First-principles data

r²SCAN predicts that C_O with added F near the a-Al2O3/a-InGaZnO4 interface (z = 1.2 Å into amorphous InGaZnO4, with z = 0 at interface 1) (remark: one site in one model; one charge is only metastable; the glass itself may hold the carrier; includes a wider rearrangement of the stack; its depth differs with its charge; the same calculation in HSE06 missed its lab check) has a transition level above valence band of amorphous InGaZnO4 (0/-1) of 2.24 eV.
ωB97X-D3(BJ) gives gaseous P(OH)(OiPr)2 (name: hydroxydiisopropoxyphosphine) a zero-point energy of 5.834 eV.
TASK on r2SCAN geometries gives AlSb (F-43m) with Si on 1.56% of the Sb sites (2.7×10²⁰ cm⁻³) (periodic array of neutral dopants, at the undoped r2SCAN+rVV10 lattice, no spin-orbit coupling) (remark: not checked against measurements) a Fermi level below the valence band edge (undoped host with as many holes in rigid bands) of 0.115 eV and a density of states at the Fermi level (undoped host with as many holes in rigid bands) of 3.5e+21 per eV per cm³.
LC-ωPBE-D3(BJ)/SMD//B3LYP-D4 predicts that the aqueous cleavage of the Si-Ge bond of SiH-Ge at a corner of a ten-atom cage cut from silicon and capped with H, as on a (111) face, with Si elsewhere (a cluster model of SiGe) by HF (3 extra explicit H2O, [etchant] = 1 M, associative pathway) (remark: this method missed its lab check; rough, as its top isn't a saddle; ωB97M-V's barriers for Ge and SiGe are far above those from measured etch rates) has a Gibbs energy barrier at 25 °C (largest rise from the reactants or any minimum reached first) of 137.8 kJ/mol and a log10 of the Eyring rate per bond in s⁻¹ (25 °C, 1 mol/L of etchant) of -11.4.
r²SCAN gives an O atom (bonded to 2 In and 2 Zn; 3.34 Å from the defect) at an O vacancy holding one H (charge -1; as H on metal; the missing O was bonded to 2 In and 2 Zn; nearest metals In at 1.7 Å, In at 2.0 Å, Zn at 2.3 Å, Zn at 2.9 Å and Ga at 3.6 Å) in a-In–Ga–Zn–O with cation ratio In:Ga:Zn = 5:1:3 (remark: not checked against measurements; a learned potential made the glass; it may ionize in a larger cell; metals trap two of the electrons, and in HSE06 such forms are almost never as stable as charge +1; without the cell's charged background, about 0.2 eV higher per unit of positive charge; with the core hole its sign may differ) an initial-state O 1s binding-energy shift (relative to its element's mean in the defect-free film) of 0.29 eV and an initial-state O 1s binding-energy shift (relative to the same atom without the defect) of -0.13 eV.
HSE gives a C vacancy with added H near the interface of nitrided SiO2 on the polar faces of 4H-SiC (interface 1 of nitrided SiO2 on Si-face 4H-SiC (0001), 3.8 Å into the 4H-SiC) (remark: one site in one model) a net spin moment (charge state +3) of 0.00 μB, a length of the H atom's shortest bond, to Si (charge state +3) of 1.688 Å and an intrinsic atomic orbital (IAO) charge of the H atom (charge state +3) of -0.20 e.
r2SCAN-D4//ωB97X-D3(BJ) gives the gas-phase protolysis Sc(Me-amd)Cp2 + HCOOH → Sc(Me-amd)(HCOO)Cp + CpH (Me-amd: N,N'-dimethylacetamidinate) (remark: the same calculation in ωB97M-V missed its lab check on transition metals' reaction enthalpies) a reaction enthalpy at 298 K of -40.6 kJ/mol.
harmonic transition-state theory on optB88-vdW//rev-vdW-DF2 predicts that hydrogen loss from adsorbed Ni(CH2CHCH2)2 (Ni(CH2CHCH2)2* → Ni(CH2CHCH2)(CH2CHCH)* + H*) on the Ni/Si-terminated NiSi(010) slab with bulk axes b < a < c (remark: the same calculation in rev-vdW-DF2 missed its lab check on barriers) has a log10 of the forward rate constant in s⁻¹ (200 °C) of 3.7, a log10 of the forward rate constant in s⁻¹ (300 °C) of 5.4, a log10 of the forward rate constant in s⁻¹ (400 °C) of 6.7, a log10 of the backward rate constant in s⁻¹ (300 °C, per site at unit coverages) of 3.1 and a log10 of the reaction probability per collision from the gas (300 °C) of 0.0.
DD-RSH-CAM predicts that a Cd-on-Zr substitution in zircon (O4SiZr) (remark: a charge may not be stable) has a transition level above valence band (0/-1) of 1.96 eV, a transition level below conduction band (0/-1) of 6.04 eV, a transition level above valence band (-1/-2) of 2.08 eV and a transition level below conduction band (-1/-2) of 5.92 eV.
HSE06 on r2SCAN geometries predicts that SnO2 (P42/mnm) with Mn on 4.17% of the Sn sites (1.1×10²¹ cm⁻³) (periodic array of neutral dopants, at the undoped r2SCAN lattice, no spin-orbit coupling) (remark: not checked against measurements) has a share of the conduction band edge on Mn of 2.3 % and a spin splitting of the conduction band edge (minority minus majority) of 0.022 eV.
r2SCAN-D4//ωB97X-D3(BJ) predicts that the oxidative addition reaction Pt(CH3)2 + GeH4 → PtH(GeH3)(CH3)2 in the gas phase (remark: the same calculation in ωB97M-V missed its lab check on transition metals' reaction enthalpies; a species has a lower, rearranged form; the bond is only partly broken in the product) has a reaction enthalpy at 298 K of -85.4 kJ/mol.
BEEF-vdW on rescaled rev-vdW-DF2 geometries gives Nb in place of one Ru atom 2.3 Å below the Ru(10-11) surface (remark: the same calculation in rev-vdW-DF2 missed its lab check on pure metals) a substitution energy (Nb taken from solid Nb, Ru returned to solid Ru) of -0.91 eV and a segregation energy (from the like site 4.4 Å deep, negative if this site is favored) of -0.28 eV.